First-principles data

Formula  System  Theory  Remark  Result
near-interfacial V_O defect with one N atom added, a-SiO₂ on a-InGaZnO₄  depth in a-InGaZnO₄ = 3.3 Å, relative to interface 1  DFT-HSE06  one site in one model; the passivant doesn't stay bonded at the defect; its depth differs with its charge  total spin moment in charge state +4 1 Bohr magnetons; nearest-neighbour distance of the N atom (N–O), q = +4 1.342 angstrom; IAO charge of the N atom, charge state +4 0.09 e; Hirshfeld spin moment of the N atom carrying the most spin, charge state +4 0.62 Bohr magnetons
O vacancy close to the interface between SiO₂ and 4H-SiC(11-20)  4.7 Å from interface 2 in a-SiO₂, coordinated by 2 Si  DFT-HSE06  one site in one model  total spin moment in charge state +1 1 Bohr magnetons; minimum Si–Si distance across the vacancy (q = +1) 4.25 angstrom; Hirshfeld spin moment of the Si atom carrying the most spin, charge state +1 0.66 Bohr magnetons
missing O atom with 2 F atoms added, near the boundary of amorphous Al₂O₃ on amorphous InGaZnO₄  depth in a-InGaZnO₄ = 0.7 Å, relative to interface 2  DFT-HSE06  one site in one model  total spin moment in charge state 0 0.00 Bohr magnetons
hydrogen interstitial close to the amorphous HfO₂/amorphous In₃GaZn₂O₈ interface  7.0 Å from interface 2 in a-In₃GaZn₂O₈, bonded to 1 O for q = +1 and to 2 In for q = -1  DFT-HSE06  one site in one model; its depth differs with its charge  total spin moment in charge state -1 0.00 Bohr magnetons; nearest-neighbour distance of the H atom (H–In), q = -1 1.853 angstrom; IAO charge of the H atom, charge state -1 -0.23 e
Y_Mo with an adjacent S vacancy in freestanding single-layer 2H-MoS₂  -  DFT-HSE06  may be a broken-symmetry spin state; such sites, shapes and spins missed their lab check  M_tot (spin only, q = 0) 1 Bohr magnetons; M_tot (spin only, q = -1) 0.0 Bohr magnetons; M_tot (spin only, q = -2) 1 Bohr magnetons
oxygen vacancy near the SiO₂/Si(111) interface  5.6 Å from interface 2 in a-SiO₂, coordinated by 2 Si  DFT-HSE06  one site in one model  total spin moment in charge state 0 0.00 Bohr magnetons; minimum Si–Si distance across the vacancy (q = 0) 2.45 angstrom
Cr_W with an adjacent S vacancy in freestanding single-layer 2H-WS₂  -  DFT-HSE06  such sites, shapes and spins missed their lab check  M_tot (spin only, q = -2) 2 Bohr magnetons; nearest-neighbor Cr–S distance in charge state -2 2.31 angstrom; Bader charge on Cr (q = -2) 1.18 e
V_Ge near the interface of a pseudomorphic Si₀.₇₅Ge₀.₂₅ epilayer on Si(001)  d_int = 3.4 Å in Si₀.₇₅Ge₀.₂₅ (interface #1), 1NN shell: 2 Ge, 2 Si  DFT-HSE06  one site in one model  total spin moment in charge state -1 1 Bohr magnetons; shortest interatomic distance across the vacant site, Si-Ge, for charge state q = -1 2.86 angstrom; Hirshfeld spin moment of the Ge atom carrying the most spin, charge state -1 0.40 Bohr magnetons
near-interfacial V_O defect with one N atom added, a-HfO₂ on a-InGaZn₄O₇  depth in a-InGaZn₄O₇ = 1.8 Å, relative to interface 1  DFT-HSE06  one site in one model  total spin moment in charge state +3 0.00 Bohr magnetons; nearest-neighbour distance of the N atom (N–O), q = +3 1.412 angstrom; IAO charge of the N atom, charge state +3 -0.09 e
an N vacancy near the interface of Si3N4 on the polar faces of Al0.25Ga0.75N  3.7 Å into the amorphous Si3N4 from interface 2, the N face, (000-1), of Al0.25Ga0.75N against Si3N4, at a site bonded to 3 Si  DFT-HSE06  one site in one model  total spin moment in charge state +2 1 Bohr magnetons; minimum Si–Si distance across the vacancy (q = +2) 2.95 angstrom; Hirshfeld spin moment of the Si atom carrying the most spin, charge state +2 0.30 Bohr magnetons
O vacancy near the interface of a HfO₂ and SiO₂ bilayer on Si(110), HfO₂ outermost  1.0 Å into the amorphous SiO2 from interface 2, the first interface of SiO2 with HfO2, at a site bonded to 2 Hf + 1 Si  DFT-HSE06  one site in one model  total spin moment in charge state 0 0.00 Bohr magnetons; shortest interatomic distance across the vacant site, Si-Hf, for charge state q = 0 2.71 angstrom
oxygen vacancy (V_O) close to the interface between amorphous Al₂O₃ and amorphous SiO₂  3.7 Å from interface 1 in a-Al₂O₃, coordinated by 3 Al  DFT-HSE06  one site in one model  total spin moment in charge state 0 0.00 Bohr magnetons; minimum Al–Al distance across the vacancy (q = 0) 2.54 angstrom